Calculated properties

MoFe<sub>3</sub>Pt<sub>12</sub> (P4/mmm, tetragonal) by r²SCAN -> D(E<sub>F</sub>) with spin-orbit interaction 0.65 per eV per atom